Simulation summary

Si₂Ti (Fddd, No. 70), Oᵢ center, with a the shortest axis and c the longest; RPBE (remark: not checked against measurements); ΔEf relative to the most stable O site (Ti-rich limit set by E_f = 0 for a native defect): 0.36 eV; ΔEf relative to the most stable O site (Si-rich limit set by E_f = 0 for a native defect): 1.03 eV; E_f − E_f,min for O sites at mid-range chemical potentials: 0.00 eV